{"formula": "hexagonal CInY2", "sg": "P6_3/mmc, #194", "xc": "r2SCAN", "permittivity at 633 nm (ε1)": 0.09, "permittivity at 633 nm (ε2)": 9.5}
{"formula": "monoclinic C10H5F5Fe", "sg": "P2_1/m, #11", "xc": "r2SCAN+rVV10", "net magnetic moment [μB per atom]": 0.00}
{"formula": "monoclinic CeKSe4Si", "sg": "P2_1, #4", "xc": "r2SCAN+rVV10", "energy above hull [meV/atom]": 0.0, "cohesive energy [eV/atom]": 4.43, "density [g/cm³]": 4.36}
{"formula": "monoclinic K3MoO7P", "sg": "C2/m, #12", "xc": "r2SCAN shifted to the HSE06 gap", "refractive index at long wavelengths": 1.74, "electronic permittivity": 3.02, "refractive index at 589 nm": 1.77, "birefringence at long wavelengths": 0.088, "birefringence at 589 nm": 0.097, "Abbe number": 35}